First-principles data

crystal, space group, functional, formation energy by the RPA [eV per atom], cohesive energy by the RPA [eV per atom]
Sc2CuSi, I41md, the RPA on formation and cohesion (on r²SCAN's orbitals), -0.55, 4.44